DFT results

At the r2SCAN level, SrZnSbF in P4/nmm shows a 1D u_rms(Sr) at 298 K of 0.113 Å, a 1D u_rms(Zn) at 298 K of 0.132 Å, a 1D u_rms(Sb) at 298 K of 0.113 Å and a 1D u_rms(F) at 298 K of 0.118 Å.
At the r2SCAN level, Ba2BiCmO6 in P2_1/c shows a 1D u_rms(Ba) at 298 K of 0.097 Å, a 1D u_rms(Bi) at 298 K of 0.058 Å, an rms vibrational amplitude of curium atoms along a single axis at 298 K of 0.067 Å and a 1D u_rms(O) at 298 K of 0.115 Å.
At the r2SCAN level, CsAlF4 in P-62m shows a 1D u_rms(Cs) at 298 K of 0.140 Å, a 1D u_rms(Al) at 298 K of 0.082 Å and a 1D u_rms(F) at 298 K of 0.118 Å.
According to r2SCAN+U, Cs2KCoF6 in Immm has a 1D u_rms(Cs) at 298 K of 0.136 Å, a 1D u_rms(K) at 298 K of 0.113 Å, a 1D u_rms(Co) at 298 K of 0.096 Å and a 1D u_rms(F) at 298 K of 0.149 Å.
At the r2SCAN level, Cu2MnGaSe4 in I-4 shows a 1D u_rms(Cu) at 298 K of 0.126 Å, a 1D u_rms(Mn) at 298 K of 0.116 Å, a 1D u_rms(Ga) at 298 K of 0.108 Å and a 1D u_rms(Se) at 298 K of 0.106 Å.
According to r2SCAN, Li5TcO6 in C2/m has a 1D u_rms(Li) at 298 K of 0.116 Å, a 1D u_rms(Tc) at 298 K of 0.061 Å and a 1D u_rms(O) at 298 K of 0.077 Å.
According to r2SCAN, Sr2AgF6 in Cmce has a 1D u_rms(Ag) at 298 K of 0.097 Å, a 1D u_rms(Sr) at 298 K of 0.087 Å and a 1D u_rms(F) at 298 K of 0.120 Å.
At the r2SCAN level, Zr11Os4 in Fm-3m shows a 1D u_rms(Zr) at 298 K of 0.086 Å and a 1D u_rms(Os) at 298 K of 0.073 Å.